{"formula": "AlCMoTi", "sg": "P-3m1, No. 164", "case": "+3% (0001) biaxial strain", "xc": "DFT (PBEsol)", "a [Å]": 3.111, "lattice parameter c [Å]": 13.18, "ρ_calc [g/cm^3]": 5.493, "⟨dNN⟩ [Å]": 2.282, "shortest Ti–neighbor distance in the first coordination shell [Å]": 2.118, "largest Ti–ligand distance in the first coordination shell [Å]": 2.118}